Calculated properties

YK2O6I (space group #225) was studied in MACE-MPA-0 (machine-learned potential) (remark: without LO-TO splitting), where its top zone-centre optical mode equals 705 cm⁻¹.
Mg3Sn2Se5 (space group R-3m) was studied in MACE-MPA-0 (machine-learned potential) (remark: without LO-TO splitting), where its top zone-centre optical mode equals 290 cm⁻¹.
Within DFT (PBEsol), ordered Si0.5Sn0.5 (space group #187) (-2% biaxial strain in the (0001) plane) (remark: without LO-TO splitting) is found to have a top zone-centre optical mode of 439 cm⁻¹.
Within PET-OMAD-S (machine-learned potential), B2 ZnLa (remark: without LO-TO splitting) is found to have a top zone-centre optical mode of 120 cm⁻¹.
Within PET-OMat-S (machine-learned potential), ordered In0.2Al0.8P0.4Sb0.6 (space group #160) (at 4 GPa) (remark: without LO-TO splitting) is found to have a top zone-centre optical mode of 450 cm⁻¹.
CaTeF6 (space group #12) was studied in SevenNet-l3i5 (machine-learned potential) (remark: without LO-TO splitting), where its top zone-centre optical mode equals 501 cm⁻¹.
intermetallic Fe5Pt (space group #65) was studied in r2SCAN meta-GGA (remark: without LO-TO splitting), where its top zone-centre optical mode equals 297 cm⁻¹.
Within DFT (PBEsol), titanium palladium germanide (TiPdGe) (space group #189) (-0.5% uniaxial strain along [11-20]) (remark: without LO-TO splitting) is found to have a top zone-centre optical mode of 268 cm⁻¹.